Task: estimate the harmonic transition-state theory on RPBE//rev-vdW-DF2 result for cyclo[C(CH2CH3)CHCH(O)CHCHCH](ads) + O(ads) → cyclo[C(CHCH3)CHCH(O)CHCHCH](ads) + OH(ads) on Mo(111).
Answer: lg(k_f/s⁻¹) at 200 °C, site-normalised, unit coverages 7.3, lg(k_f/s⁻¹) at 300 °C, site-normalised, unit coverages 8.2, lg(k_f/s⁻¹) at 400 °C, site-normalised, unit coverages 8.9 and 300 °C reverse rate constant per site at unit coverages, log10(k/s⁻¹) 10.1

Task: estimate the harmonic transition-state theory on optB88-vdW//rev-vdW-DF2 result for cyclo[C(C)CCHCHCHCH]* → cyclo[C(C)CCCHCHCH]* + H* on Ru(10-15) (remark: the same calculation in rev-vdW-DF2 missed its lab check on barriers).
Answer: log₁₀ of the forward rate constant k_f (s⁻¹) at 200 °C 1.7, log₁₀ of the forward rate constant k_f (s⁻¹) at 300 °C 3.7, log₁₀ of the forward rate constant k_f (s⁻¹) at 400 °C 5.2 and 300 °C reverse rate constant per site at unit coverages, log10(k/s⁻¹) 5.8